PBEsol run on Fe6CoPt2Ni3 (P4mm) finished: net magnetization = 1.71 Bohr magnetons per atom
mBEEF run on La2Lu2Ge2O (I4/mmm) (remark: doubtful: it includes the strain energy of another functional's geometry) finished: formation enthalpy = -1.48 eV atom⁻¹
LDA run on lead cadmium bromide Pb2CdBr6 (P-31m, trigonal), under uniaxial strain of -1% in the [11-20] direction finished: atomic volume = 29.9 A^3/atom
rev-vdW-DF2 run on ZrSn3S8 (P3m1) finished: atomic volume = 23.0 A^3/atom